N3≡Ga• dangling bond near the SiO2/GaN polar-face interfaces, 0.7 Å into the GaN from interface 1, the Ga face, (0001), of GaN against SiO2, total charge 0, reaction: Ga• + H2 → Ga-H + H | RPBE (remark: one path at one site in one model; the released atom ends up bonded, not free; not checked against measurements) | reverse activation energy 0.55 eV